Simulation summary

r²SCAN gives the (0 0 1) surface plane of NbCaO$_{3}$ (#2) a specific surface energy of 1.06 J/m^2.
r2SCAN+rVV10 gives AlCdSiP$_{3}$ (#4) a crystallographic density D$_{x}$ of 3.46 g/cm3, a formation energy with respect to competing phases of 10 meV atom⁻¹ and an atomization energy per atom of 3.85 eV/atom.
r²SCAN predicts that TaIr$_{3}$Y$_{4}$O$_{14}$ (#166) has a cell volume per atom of 12.1 Å^3/atom.
r²SCAN gives the (1 0 1) surface plane of perovskite strontium hafnium sulfide a specific surface energy of 0.69 J/m^2.
r²SCAN predicts that VSn$_{2}$La$_{12}$KO$_{24}$ (#146) has a formation energy of -3.23 eV/atom.
r2SCANh predicts that Ca7Ta16PoO48 (Pm) has a magnetization M of 0.00 Bohr magnetons per atom.
r2SCAN+U predicts that the (103) surface of Cu2Be3O5 (I-4m2) (remark: may be polar) has a specific surface energy of 1.41 J/m^2.
r2SCAN+D4 gives Ir$_{2}$AlGaTe$_{8}$ (#10) a crystallographic density D$_{x}$ of 8.18 g/cm3, a formation energy with respect to competing phases of 84 meV atom⁻¹ and a density of states at the Fermi level of 0.43 per eV per atom.
a search for hops corrected in HSE06 (with a learned potential, which alone relaxed some or all structures) predicts that Mg$_{3}$TeO$_{6}$ (magnesium orthotellurate) (#206) (ion: O, by: vacancy, directions: 1) (remark: here with no correction for the supercell's size) has an O vacancy migration barrier along the lowest-energy path (HSE06) of 1.72 eV.
HSE predicts that LiMg4RhF12 (I41md) has a calculated band gap E$_{g}$ of 4.44 eV.
the study of adsorption in HSE06 (starting from r2SCAN's structures) predicts that the (1 0 $\bar{2}$) surface plane of Ni$_{5}$OF$_{8}$ (#2) (slab: large) has a HSE06 adsorption energy of CO of -0.86 eV.
r2SCAN+rVV10 predicts that SnNa$_{2}$Se$_{3}$ (#36) has a bulk modulus K of 24 GPa.
r²SCAN gives Ta$_{2}$CsO$_{5}$F (#33) a formation energy of -3.15 eV/atom.
r²SCAN predicts that ZnCdGe$_{2}$P$_{4}$ (#82) has a shear modulus of 46 GPa and an E of 116 GPa.
r²SCAN gives L12 Pt$_{3}$Mg a crystallographic density D$_{x}$ of 16.70 g/cm3, an atomization energy per atom of 5.31 eV/atom and a density of states at the Fermi level of 0.943 per eV per atom.
r²SCAN predicts that PtZnTeO$_{6}$ (#149) has a bulk modulus K of 150 GPa.